DFT results

abstraction reaction HfF4 + SiCl3 → HfF3 + SiCl3F in the gas phase / ωB97M-V//ωB97X-D3(BJ) (remark: this method missed its lab check on activation energies; the saddle lies below the separated products; part of the path wasn't followed, so the barrier may be higher; strong spin-orbit coupling is left out) / transition-state enthalpy at 298 K (relative to the separated reactants, doublet path): 9.1 kJ/mol
Ti adatom on a C54 TiSi2(011) slab terminated by Si atoms, top atoms shifted to the lowest form found in the cut's own cell, with a the shortest axis and c the longest / r2SCAN (remark: not checked against measurements; its lowest form is Si vacancy plus Si adatom plus Ti adatom; a lower path may exist; a lower form of the defect may exist; uses lower magnetic states in which it wasn't relaxed; this form of the face wouldn't be stable in equilibrium) / attempt frequency ν0 (Vineyard) across [-100]: 86 THz / ν_imag at the saddle point (magnitude), across [-100]: 4.0 THz